| Compound | Symmetry | System | Functional | Remark | Result | expt. |
|---|---|---|---|---|---|---|
| Al2NP | P-4m2, tetragonal | - | GGA-PBE | - | B0 118 GPa | - |
| Ba2NbZrO6 | P4/mmm | - | MACE-MPA-0 (machine-learned potential) | - | G_VRH 76.99 GPa; VRH-averaged elastic modulus E 197.5 GPa; c11 284.8 GPa; c12 84.89 GPa; c13 86.01 GPa; c33 279.1 GPa | - |
| Bi5SbTe9 | - | sheet | GGA-PBE | - | ionisation energy 5.34 eV | - |
| Au2ClI | Amm2 | - | PBE+D3(BJ) | doubtful: the gap is so narrow that the bands may be crossed or inverted | computed band gap 0.04 eV | - |
| Zn3CdSe2Te2 | Pm, monoclinic | pressure: 1.5 GPa | LDA | doubtful | harmonic average of the effective mass of holes over crystal directions 0.436 m_0 | - |
| NbBiBa2O6 | P4/mmm, tetragonal | pressure: 1.5 GPa | WC | - | cell volume per atom 15.6 Å³ per atom | - |
| AgCaAs | P-62m, hexagonal | ε_biax = +1.6% in the (0001) plane | LDA+SOC | doubtful: the gap is so narrow that the bands may be crossed or inverted | computed band gap 0.08 eV | - |
| MnCoNa2O4 | P-3m1, trigonal | - | SevenNet-0 (machine-learned potential) | - | cell volume per atom 10.9 Å³ per atom | - |
| ordered Cd0.5Zn0.5F2 | Cmmm, orthorhombic | - | GGA-PBE | - | cell volume per atom 14.1 Å³ per atom | - |
| ZnMgLi4SiGeO8 | Pm, monoclinic | - | HSE | - | computed band gap 5.73 eV | - |
| YGe2SbTe5 | P3m1, trigonal | P3m1 site ordering, fraction of unlike pairs = 40% | HSE06@PBE | doubtful: the step to a band edge, which was taken from another method's bands, may not hold here | computed band gap 0.29 eV | - |
| SnCSi6 | P-42m | +2.25% uniaxial strain along [001], other dimensions held | SevenNet-l3i5 (machine-learned potential) | - | E_strain 3.562 meV/atom; uniaxial normal stress (compression negative) 2.661 GPa | - |
| ordered MoS0.5Te1.5 | P-3m1, trigonal | ε_biax = -0.75% in the (0001) plane | GGA-PBE | doubtful: so small a gap may close between the k-points | computed band gap 0.03 eV | - |
| cubic TiBaO3 | Pm-3m, cubic | sheared by +5.4% between the [001] and [110] axes | WC | - | electron band mass 0.54 m_0 | unstrained TiBaO3 (phase not stated): electron mass 10 m_e (smallest effective mass, slightly oxygen-deficient) |
| Ni2PdCo | I4/mmm, tetragonal | - | EAM (force field) | - | B0 162 GPa | - |
| Zr2TiSiO8 | Cmmm | - | HSE | - | computed band gap 3.25 eV | - |